First-principles data

r2SCAN predicts that Sc5Pt6Sn in Immm (remark: metallic, and in good metals electrons carry most of the heat) has a bulk-to-shear modulus ratio of 4.22, a longitudinal speed of sound of 4.03 km/s, a shear wave velocity of 1.71 km/s, an average sound speed v_avg of 1.93 km/s, a θ_Debye of 221 K and a κ_min of 0.61 W m⁻¹ K⁻¹.